Calculated properties

Q: What does harmonic transition-state theory on optB88-vdW//rev-vdW-DF2 give for CO$_2$* → CO* + O* on Mo(110) precovered with 6.2 O/nm² (1.12 nm² cell) (remark: the same calculation in rev-vdW-DF2 missed its lab check on clean surfaces' barriers; the layer rearranges into a higher form than its reference, and a lower one may exist)?
A: The log10(k$_f$/s⁻¹) at 200 °C is 10.7, the log10(k$_f$/s⁻¹) at 300 °C is 11.2, the log10(k$_f$/s⁻¹) at 400 °C is 11.5 and the 300 °C reverse rate constant per site at unit coverages, log10(k/s⁻¹) is -3.5.

Q: What does harmonic transition-state theory on RPBE//rev-vdW-DF2 give for the reaction cyclo[CH2CHCHCHCHCH]* → C6H6* + H* on Si-terminated tetragonal MoSi2(112)?
A: The log10(k$_f$/s⁻¹) at 200 °C is 9.7, the log10(k$_f$/s⁻¹) at 300 °C is 10.6, the log10(k$_f$/s⁻¹) at 400 °C is 11.2 and the 300 °C reverse rate constant per site at unit coverages, log10(k/s⁻¹) is 6.7.

Task: estimate the harmonic transition-state theory on RPBE//rev-vdW-DF2 result for the step in which adsorbed CH$_2$C(O)CHCHCHCH and adsorbed O react to give adsorbed CH$_2$C(O)CHCCHCH and adsorbed OH on Rh(111).
Answer: log10(k$_f$/s⁻¹) at 200 °C, per site at unit coverages -2.1, log10(k$_f$/s⁻¹) at 300 °C, per site at unit coverages 0.6, log10(k$_f$/s⁻¹) at 400 °C, per site at unit coverages 2.6 and 300 °C reverse rate constant per site at unit coverages, log10(k/s⁻¹) 2.5

Task: estimate the harmonic transition-state theory on rev-vdW-DF2 result for the dissociation step *Al(CH$_3$)Cl → *AlCl + *CH$_3$ on the (0001) facet of Ru (remark: this method missed its lab check on barriers; no saddle was found on the path).
Answer: log10(k$_f$/s⁻¹) at 200 °C 10.3, log10(k$_f$/s⁻¹) at 300 °C 10.8, log10(k$_f$/s⁻¹) at 400 °C 11.2 and 300 °C reverse rate constant per site at unit coverages, log10(k/s⁻¹) 8.3

Task: estimate the harmonic transition-state theory on rev-vdW-DF2 result for the reaction AlH3(N(CH3)3)* → AlH3* + N(CH3)3* on Al-terminated θ-CuAl2(001) precovered with 1.1 acac per nm² (1.83 nm² cell, acac: acetylacetonate) (remark: this method missed its lab check on clean surfaces' barriers; only an estimate, as no saddle converged; may be too fast, as any rise to the separated fragments isn't counted).
Answer: log10(k$_f$/s⁻¹) at 200 °C 3.7, log10(k$_f$/s⁻¹) at 300 °C 5.4, log10(k$_f$/s⁻¹) at 400 °C 6.7 and log10 of the reactive sticking coefficient at 300 °C, neglecting site blocking by the layer 0.0

Q: What does harmonic transition-state theory on rev-vdW-DF2 give for the loss of chlorine from Al(CH$_3$CH(CH$_2$)CH$_3$)2Cl* to form Al(CH$_3$CH(CH$_2$)CH$_3$)2* and Cl* on aluminum-terminated Al$_3$Ta(110) (remark: this method missed its lab check on barriers; a pose with a barely broken bond is lower)?
A: The log10(k$_f$/s⁻¹) at 200 °C is 8.5, the log10(k$_f$/s⁻¹) at 300 °C is 9.2 and the log10(k$_f$/s⁻¹) at 400 °C is 9.7.

Task: estimate the harmonic transition-state theory on rev-vdW-DF2 result for the reaction SiCl3F* → SiCl3* + F* on Co/Si-terminated CoSi(100) (remark: this method missed its lab check on barriers; DFT didn't follow the whole path).
Answer: log10(k$_f$/s⁻¹) at 200 °C 8.8, log10(k$_f$/s⁻¹) at 300 °C 9.5, log10(k$_f$/s⁻¹) at 400 °C 9.9, 300 °C reverse rate constant per site at unit coverages, log10(k/s⁻¹) 2.7 and log10 γ at 300 °C, γ = reaction probability per gas-surface collision -2.2

Q: What does harmonic transition-state theory on optB88-vdW//rev-vdW-DF2 give for the reaction cyclo[C(CH3)(NCH3)N(CH3)Si]* → SiN(C(CH3)(NCH3))(CH3)* on Ir(111) (remark: the same calculation in rev-vdW-DF2 missed its lab check on barriers)?
A: The log10(k$_f$/s⁻¹) at 200 °C is 8.7, the log10(k$_f$/s⁻¹) at 300 °C is 9.4, the log10(k$_f$/s⁻¹) at 400 °C is 9.9 and the log₁₀ of the backward rate constant k$_b$ (s⁻¹) at 300 °C is 6.6.

Task: estimate the harmonic transition-state theory on r²SCAN+rVV10//rev-vdW-DF2 result for the reaction Sc(Me-amd)* → Sc* + Me-amd* on Sc/Si-terminated ScSi(010) (axes c < a < b) (Me-amd: N,N'-dimethylacetamidinate) (remark: the same calculation in rev-vdW-DF2 missed its lab check on barriers; the program warned about an electronic state).
Answer: log10(k$_f$/s⁻¹) at 200 °C -3.6, log10(k$_f$/s⁻¹) at 300 °C -0.7, log10(k$_f$/s⁻¹) at 400 °C 1.4 and 300 °C reverse rate constant per site at unit coverages, log10(k/s⁻¹) 8.3

Q: What does harmonic transition-state theory on RPBE//rev-vdW-DF2 give for HCHO* → HCO* + H* on the Si-terminated NiSi$_2$(111) surface?
A: The log10(k$_f$/s⁻¹) at 200 °C is -1.0, the log10(k$_f$/s⁻¹) at 300 °C is 1.4, the log10(k$_f$/s⁻¹) at 400 °C is 3.1, the 300 °C reverse rate constant per site at unit coverages, log10(k/s⁻¹) is 6.0 and the log10 γ at 300 °C, γ = reaction probability per gas-surface collision is -8.6.

Task: estimate the harmonic transition-state theory on r²SCAN+rVV10//rev-vdW-DF2 result for the dissociation of adsorbed Si$_3$H$_8$ into adsorbed SiH$_3$SiH$_2$SiH$_2$ and H on Ni/Si-terminated NiSi(010) (b < a < c setting) (remark: the same calculation in rev-vdW-DF2 missed its lab check on barriers; an adsorbate has partly split; the barrier may be too low, as DFT didn't follow the whole path).
Answer: log10(k$_f$/s⁻¹) at 200 °C 10.5, log10(k$_f$/s⁻¹) at 300 °C 11.0 and log10(k$_f$/s⁻¹) at 400 °C 11.4

Task: estimate the harmonic transition-state theory on RPBE//rev-vdW-DF2 result for the reaction Al(EtCp)Cl2* → AlCl2* + (EtCp)* on Al-terminated RuAl(100).
Answer: log10(k$_f$/s⁻¹) at 200 °C 4.5, log10(k$_f$/s⁻¹) at 300 °C 6.1, log10(k$_f$/s⁻¹) at 400 °C 7.3, 300 °C reverse rate constant per site at unit coverages, log10(k/s⁻¹) 5.3 and log10 γ at 300 °C, γ = reaction probability per gas-surface collision -4.7

Q: What does harmonic transition-state theory on optB88-vdW//rev-vdW-DF2 give for the Langmuir-Hinshelwood step O* + C5H5* → OH* + cyclo[CCHCHCHCH]* on the (110) facet of W (remark: the same calculation in rev-vdW-DF2 missed its lab check on barriers)?
A: The log10(k$_f$/s⁻¹) at 200 °C, per site at unit coverages is -1.6, the log10(k$_f$/s⁻¹) at 300 °C, per site at unit coverages is 1.0, the log10(k$_f$/s⁻¹) at 400 °C, per site at unit coverages is 2.8 and the 300 °C reverse rate constant per site at unit coverages, log10(k/s⁻¹) is 9.9.

Q: What does harmonic transition-state theory on RPBE//rev-vdW-DF2 give for the SiH$_2$CH$_3$_ads → CH$_3$_ads + SiH$_2$_ads step on the Ru/Si-terminated surface of CsCl-type RuSi(110)?
A: The log10(k$_f$/s⁻¹) at 200 °C is -1.3, the log10(k$_f$/s⁻¹) at 300 °C is 1.1, the log10(k$_f$/s⁻¹) at 400 °C is 2.8 and the 300 °C reverse rate constant per site at unit coverages, log10(k/s⁻¹) is 9.6.

Task: estimate the harmonic transition-state theory on optB88-vdW//rev-vdW-DF2 result for the reaction CoHCl* + H* → CoCl* + H$_2$* on the Al/Co-terminated CoAl(110) surface (remark: the same calculation in rev-vdW-DF2 missed its lab check on barriers; the program warned about an electronic state; only an estimate, as no saddle converged).
Answer: log10(k$_f$/s⁻¹) at 200 °C, per site at unit coverages 0.7, log10(k$_f$/s⁻¹) at 300 °C, per site at unit coverages 2.8, log10(k$_f$/s⁻¹) at 400 °C, per site at unit coverages 4.3 and 300 °C reverse rate constant per site at unit coverages, log10(k/s⁻¹) 8.6

Q: What does harmonic transition-state theory on optB88-vdW//rev-vdW-DF2 give for the formation of MoO(NH$_3$)* and O* from MoO$_2$(NH$_3$)* on the Mo/N-terminated β-Mo$_2$N(001) slab (remark: the same calculation in rev-vdW-DF2 missed its lab check on barriers)?
A: The log10(k$_f$/s⁻¹) at 200 °C is -2.7, the log10(k$_f$/s⁻¹) at 300 °C is -0.1, the log10(k$_f$/s⁻¹) at 400 °C is 1.8 and the 300 °C reverse rate constant per site at unit coverages, log10(k/s⁻¹) is 10.0.

Q: What does harmonic transition-state theory on rev-vdW-DF2 give for the reaction SiH3CH3* → SiH2CH3* + H* on Si-terminated ZrSi2(021) (axes c < a < b) (remark: this method missed its lab check on barriers; DFT didn't follow the whole path)?
A: The log10(k$_f$/s⁻¹) at 200 °C is 10.1, the log10(k$_f$/s⁻¹) at 300 °C is 10.5, the log10(k$_f$/s⁻¹) at 400 °C is 10.8, the 300 °C reverse rate constant per site at unit coverages, log10(k/s⁻¹) is -0.3 and the log10 γ at 300 °C, γ = reaction probability per gas-surface collision is -1.3.

Q: What does harmonic transition-state theory on rev-vdW-DF2 give for the reaction chd* → cyclo[CH2CHCHCHCHCH]* + H* on Si-terminated C49-TiSi2(021) (axes a < c < b) (chd: 1,3-cyclohexadiene) (remark: this method missed its lab check on barriers)?
A: The log10(k$_f$/s⁻¹) at 200 °C is 4.1, the log10(k$_f$/s⁻¹) at 300 °C is 5.8, the log10(k$_f$/s⁻¹) at 400 °C is 6.9 and the log10 γ at 300 °C, γ = reaction probability per gas-surface collision is -0.7.

Task: estimate the harmonic transition-state theory on optB88-vdW//rev-vdW-DF2 result for the decomposition of adsorbed Ta(NH$_3$)Cl$_4$ to adsorbed Ta(NH$_3$)Cl$_3$ and adsorbed Cl on the nitrogen-terminated (10$\bar{1}$1) face of ε-TaN (remark: the same calculation in rev-vdW-DF2 missed its lab check on barriers; the saddle is mainly another motion than the bond's breaking).
Answer: log10(k$_f$/s⁻¹) at 200 °C 11.4, log10(k$_f$/s⁻¹) at 300 °C 11.7, log10(k$_f$/s⁻¹) at 400 °C 11.9 and 300 °C reverse rate constant per site at unit coverages, log10(k/s⁻¹) 1.8

Task: estimate the harmonic transition-state theory on r²SCAN+rVV10//rev-vdW-DF2 result for SiI$_3$OH* → SiI$_2$OH* + I* on the Si-terminated Mo$_3$Si(110) surface (remark: the same calculation in rev-vdW-DF2 missed its lab check on barriers; the barrier may be too low, as DFT didn't follow the whole path).
Answer: log10(k$_f$/s⁻¹) at 200 °C 8.8, log10(k$_f$/s⁻¹) at 300 °C 9.5, log10(k$_f$/s⁻¹) at 400 °C 10.0, 300 °C reverse rate constant per site at unit coverages, log10(k/s⁻¹) 4.5 and log10 γ at 300 °C, γ = reaction probability per gas-surface collision 0.0

Task: estimate the harmonic transition-state theory on optB88-vdW//rev-vdW-DF2 result for AlBrCl(a) → AlBr(a) + Cl(a) on Al$_3$Sc(111)-Al/Sc (remark: the same calculation in rev-vdW-DF2 missed its lab check on barriers).
Answer: log10(k$_f$/s⁻¹) at 200 °C 10.5, log10(k$_f$/s⁻¹) at 300 °C 10.8, log10(k$_f$/s⁻¹) at 400 °C 11.1 and 300 °C reverse rate constant per site at unit coverages, log10(k/s⁻¹) 10.5

Task: estimate the harmonic transition-state theory on optB88-vdW//rev-vdW-DF2 result for the reaction AlCl3* → AlCl2* + Cl* on Al/Ni-terminated NiAl(110) precovered with 7.5 Cl per nm² (0.94 nm² cell) (remark: the same calculation in rev-vdW-DF2 missed its lab check on clean surfaces' barriers; the layer rearranges into a higher form than its reference, and a lower one may exist; an adsorbed state may be short-lived; the barrier may be too high, as the path starts above the reactants' lowest state; the saddle has no imaginary mode on a rigid slab; may be too fast, as any rise to the separated fragments isn't counted).
Answer: log10(k$_f$/s⁻¹) at 200 °C 2.9, log10(k$_f$/s⁻¹) at 300 °C 4.5 and log10(k$_f$/s⁻¹) at 400 °C 5.7

Q: What does harmonic transition-state theory on RPBE//rev-vdW-DF2 give for NbI$_3$* → NbI$_2$* + I* on the Si-terminated NbSi$_2$(10$\bar{1}$2) surface (remark: the surface itself rearranges)?
A: The log10(k$_f$/s⁻¹) at 200 °C is 10.8, the log10(k$_f$/s⁻¹) at 300 °C is 11.1, the log10(k$_f$/s⁻¹) at 400 °C is 11.3 and the 300 °C reverse rate constant per site at unit coverages, log10(k/s⁻¹) is 11.7.

Q: What does harmonic transition-state theory on r²SCAN+rVV10//rev-vdW-DF2 give for the reaction AlCpCl* → Al(Cp)* + Cl* on Al/Rh-terminated RhAl(110) (remark: the same calculation in rev-vdW-DF2 missed its lab check on barriers)?
A: The log10(k$_f$/s⁻¹) at 200 °C is 5.2, the log10(k$_f$/s⁻¹) at 300 °C is 6.8, the log10(k$_f$/s⁻¹) at 400 °C is 7.9 and the 300 °C reverse rate constant per site at unit coverages, log10(k/s⁻¹) is 7.4.

Task: estimate the harmonic transition-state theory on RPBE//rev-vdW-DF2 result for CH$_2$CHCHC(a) → CHCHCHC(a) + H(a) on TiN(100)-N/Ti.
Answer: log10(k$_f$/s⁻¹) at 200 °C 0.3, log10(k$_f$/s⁻¹) at 300 °C 2.4, log10(k$_f$/s⁻¹) at 400 °C 3.9 and 300 °C reverse rate constant per site at unit coverages, log10(k/s⁻¹) 9.0

Task: estimate the harmonic transition-state theory on RPBE//rev-vdW-DF2 result for the decomposition of the WF adsorbate to W and F adatoms on silicon-terminated tetragonal WSi$_2$(112).
Answer: log10(k$_f$/s⁻¹) at 200 °C 0.1, log10(k$_f$/s⁻¹) at 300 °C 2.3, log10(k$_f$/s⁻¹) at 400 °C 3.8 and 300 °C reverse rate constant per site at unit coverages, log10(k/s⁻¹) 7.5

Q: What does harmonic transition-state theory on rev-vdW-DF2 give for the reaction COH* → CO* + H* on Si-terminated IrSi(011) (axes b < a < c) (remark: this method missed its lab check on barriers)?
A: The log10(k$_f$/s⁻¹) at 200 °C is 8.1, the log10(k$_f$/s⁻¹) at 300 °C is 9.0, the log10(k$_f$/s⁻¹) at 400 °C is 9.5 and the 300 °C reverse rate constant per site at unit coverages, log10(k/s⁻¹) is -1.5.

Task: estimate the harmonic transition-state theory on r²SCAN+rVV10//rev-vdW-DF2 result for the reaction Rh(CH2CHCH)* → Rh* + CH2CHCH* on Si-terminated MnP-type RhSi(011) (axes b < a < c) (remark: the same calculation in rev-vdW-DF2 missed its lab check on barriers; DFT didn't follow the whole path).
Answer: log10(k$_f$/s⁻¹) at 200 °C 8.1, log10(k$_f$/s⁻¹) at 300 °C 9.0, log10(k$_f$/s⁻¹) at 400 °C 9.5 and 300 °C reverse rate constant per site at unit coverages, log10(k/s⁻¹) 11.5

Task: estimate the harmonic transition-state theory on RPBE//rev-vdW-DF2 result for the reaction SiBrI* → SiI* + Br* on Si-terminated TiSi(210) (axes b < c < a).
Answer: log10(k$_f$/s⁻¹) at 200 °C 11.1, log10(k$_f$/s⁻¹) at 300 °C 11.4, log10(k$_f$/s⁻¹) at 400 °C 11.6 and 300 °C reverse rate constant per site at unit coverages, log10(k/s⁻¹) 11.4

Task: estimate the harmonic transition-state theory on optB88-vdW//rev-vdW-DF2 result for the reaction CH$_3$NCHC(CH$_2$)OH(a) → CH$_3$NCHC(CH$_2$)O(a) + H(a) on δ-Ni$_2$Si(100), Ni termination, b < a < c axis convention (remark: the same calculation in rev-vdW-DF2 missed its lab check on barriers).
Answer: log10(k$_f$/s⁻¹) at 200 °C 5.2, log10(k$_f$/s⁻¹) at 300 °C 6.5, log10(k$_f$/s⁻¹) at 400 °C 7.4, 300 °C reverse rate constant per site at unit coverages, log10(k/s⁻¹) 3.9 and log10 γ at 300 °C, γ = reaction probability per gas-surface collision 0.0

Q: What does harmonic transition-state theory on rev-vdW-DF2 give for the reaction of adsorbed H$_2$O with adsorbed I to form adsorbed HI and adsorbed OH on the Si-terminated (111) facet of CoSi$_2$ (remark: this method missed its lab check on barriers; no saddle, and the path may rise further)?
A: The log10(k$_f$/s⁻¹) at 200 °C, per site at unit coverages is 6.5, the log10(k$_f$/s⁻¹) at 300 °C, per site at unit coverages is 7.5, the log10(k$_f$/s⁻¹) at 400 °C, per site at unit coverages is 8.2 and the 300 °C reverse rate constant per site at unit coverages, log10(k/s⁻¹) is 12.4.